Calculated properties

- amorphous In-Ga-Zn oxide (In:Ga:Zn = 5:1:3), O atom (of a hydroxyl; neighbours Zn at 2.05 Å (which has 5 O), In at 2.15 Å (5 O), In at 2.21 Å (5 O); H at 0.995 Å; 0.99 Å from the defect) at interstitial H (charge -1; as a hydroxyl; nearest metals In at 2.5 Å, In at 2.5 Å, Zn at 2.5 Å, In at 2.6 Å and In at 2.7 Å): r2SCAN ΔSCF (remark: a learned potential made the glass; it may ionize in a larger cell; metals trap two of the electrons, and in HSE06 such forms are almost never as stable as charge +1; includes a lasting rearrangement of the glass; without the cell's charged background, about 0.2 eV higher per unit of positive charge) core-level O 1s binding-energy shift (relative to its element's mean in the defect-free film) 1.23 eV
- Al$_2$O$_3$/Ge(001) interface, O atom (bonded to 1 Al at 1.86 Å and 2 Ge at 1.91 to 1.93 Å; 4.2 Å from the defect's centre; 0.6 Å into the amorphous Al2O3 from the interface) at a Ge dangling bond (backed by three Ge) with N in place of the Ge (charge -2; 1.2 Å into the Ge from the interface) in a stack: PBEsol ΔSCF on HSE06 geometries (remark: atoms' shifts narrowly missed their lab check; one small model of the interface) core-level O 1s binding-energy shift (relative to the same atom without the defect) -0.29 eV, initial-state part of the O 1s shift (relative to the same atom without the defect) -0.30 eV, final-state (screening) part of the O 1s shift (relative to the same atom without the defect) 0.01 eV
- α-cristobalite SiO2(101) with 4.9 single silanols per nm², O atom (in C6H16HfN2O; bonded to Hf; accepting 2 H bonds from O) of the adsorbed product of the step O-Hf(NEtMe)3* + O → O-HfO(NEtMe)2* + NEtMe (earlier: Hf(NEtMe)4 binds at O-H and loses NEtMe as HNEtMe), coverage 0.61 per nm²: r2SCAN ΔSCF on r2SCAN+rVV10 geometries (remark: not checked against measurements; the product may have lower forms) core-level O 1s binding-energy shift (relative to O bonded to 2 H in gaseous H2O) -5.00 eV, initial-state part of the O 1s shift (relative to O bonded to 2 H in gaseous H2O) -1.26 eV, final-state (screening) part of the O 1s shift (relative to O bonded to 2 H in gaseous H2O) -3.74 eV
- bare Si$_{0.5}$Ge$_{0.5}$(100) in the p(2×2) buckled-dimer reconstruction, O atom (bonded to C) of intact adsorbed CO2, surface coverage 0.82 nm⁻²: r2SCAN ΔSCF on r2SCAN+rVV10 geometries (remark: not checked against measurements; one random arrangement of the alloy; less sure, as electrons probably drifted into a level that the hole pulls down) core-level O 1s binding-energy shift (relative to O bonded to C in gaseous CO2) -5.37 eV, final-state (screening) part of the O 1s shift (relative to O bonded to C in gaseous CO2) -3.42 eV
- Ga$_2$O$_3$ with an amorphous structure, O atom (neighbours Ga at 1.83 Å (which has 4 O), Ga at 1.85 Å (4 O), Ga at 1.85 Å (4 O)), undefected host, quenched structure no. 8: r2SCAN ΔSCF (remark: not checked against measurements; a learned potential made the glass) core-level O 1s binding-energy shift (relative to its element's mean in the defect-free film) 0.63 eV
- amorphous Al2O3 on amorphous SiO2, O atom (bonded to 2 Si at 1.61 to 1.63 Å with an angle of 151°; 3.6 Å from the defect's centre; 5.4 Å into the amorphous SiO2 from the interface) at interstitial H (charge +1; 3.3 Å into the amorphous SiO2 from the interface) in a stack: PBEsol ΔSCF on HSE06 geometries (remark: atoms' shifts narrowly missed their lab check; one small model of the interface) core-level O 1s binding-energy shift (relative to the same atom without the defect) 0.75 eV, initial-state part of the O 1s shift (relative to the same atom without the defect) 0.75 eV, final-state (screening) part of the O 1s shift (relative to the same atom without the defect) 0.00 eV
- orthorhombic Hf0.5Zr0.5O2 between TiN(111) electrodes with 5.6 more O per nm², O atom (bonded to 3 Ti at 2.20 to 2.27 Å and 2 Zr at 2.30 to 2.37 Å; 3.0 Å from the defect's centre; 1.4 Å outside the electrode's outer plane that the polarization points away from) at N on O's site (1.3 Å outside the electrode's outer plane that the polarization points away from) in a stack: PBEsol ΔSCF on r2SCAN geometries (remark: atoms' shifts narrowly missed their lab check; one small model of the interface; the oxide has a head-to-head domain wall) core-level O 1s binding-energy shift (relative to the same atom without the defect) -0.09 eV, initial-state part of the O 1s shift (relative to the same atom without the defect) -0.07 eV, final-state (screening) part of the O 1s shift (relative to the same atom without the defect) -0.02 eV
- SiO2 on the polar faces of 4H-SiC, O atom (bonded to 2 Si at 1.61 to 1.63 Å with an angle of 137°; 4.7 Å from the defect's centre; 5.3 Å into the amorphous SiO2 from the interface at the C face (000-1) of 4H-SiC) at an O vacancy (charge 0; 2.5 Å into the amorphous SiO2 from the interface at the C face (000-1) of 4H-SiC) in a stack: HSE06 ΔSCF (remark: atoms' shifts narrowly missed their lab check; one small model of the interface) core-level O 1s binding-energy shift (relative to the mean line inside the amorphous SiO2 without the defect) -0.09 eV
- cubic Y2O3 [Ia-3], Ca on Y's site next to Si on Y's site, charge 0, on the Y site with 6 O at 2.25 to 2.33 Å, atom: O with 1 Si at 1.67 Å, 2 Y at 2.53 to 2.55 Å and 1 Ca at 2.78 Å, 1.7 Å from the defect: PBEsol ΔSCF on r2SCAN geometries (remark: such values missed their lab check) core-level O 1s binding-energy shift (relative to the perfect crystal) 0.64 eV
- SiO$_2$/Si$_{0.75}$Ge$_{0.25}$(110) strained to Si, O atom (bonded to 1 P at 1.59 Å and 1 Si at 1.60 Å with an angle of 159°; bonded to the added P; 3.9 Å into the amorphous SiO2 from the interface) at a Si dangling bond (backed by three O) with P in place of the Si (charge 0; 4.3 Å into the amorphous SiO2 from the interface) in a stack: r2SCAN ΔSCF on HSE06 geometries (remark: atoms' shifts narrowly missed their lab check; one small model of the interface) core-level O 1s binding-energy shift (relative to the mean line inside the amorphous SiO2 without the defect) -0.21 eV
- polar-oriented Al$_{0.25}$Ga$_{0.75}$N with SiO$_2$ overlayers, added O atom (bonded to 1 Al at 1.80 Å and 2 Ga at 1.90 to 1.92 Å; 1.1 Å into the Al0.25Ga0.75N from the interface at the N face (000-1) of Al0.25Ga0.75N) at an N dangling bond (backed by two Ga and one Al) with O in place of the N (charge 0; 1.1 Å into the Al0.25Ga0.75N from the interface at the N face (000-1) of Al0.25Ga0.75N) in a stack: r2SCAN ΔSCF on HSE06 geometries (remark: atoms' shifts narrowly missed their lab check; one small model of the interface; includes this model's interface dipole) core-level O 1s binding-energy shift (relative to the mean line inside the amorphous SiO2 without the defect) -0.23 eV
- adsorbate-free Pt(111), O atom (in C5MoO5; bonded to C; O-C 1.13 Å) of reacted Mo(CO)6 (split into C5MoO5 (on Pt) and CO (on Pt)), surface coverage 0.94 nm⁻²: PBEsol ΔSCF on r2SCAN+rVV10 geometries (remark: not checked against measurements; other products may be lower; a charge-transfer final state, so the main line may lie higher) core-level O 1s binding-energy shift (relative to O bonded to C in gaseous hexacarbonylmolybdenum, after adding the adsorbate-free surface's work function) -1.34 eV